The reaction N-H* + SiH3(NSi2H6) → N-SiH3* + disilazane (first ligand exchange) on beta-Si₃N₄ (0001) surface, 6.0 NH₂/nm² + 6.0 NH/nm² (1.50 nm² cell) was studied in r2SCAN+rVV10, where its length of the new Si-N bond in the product equals 1.71 Å.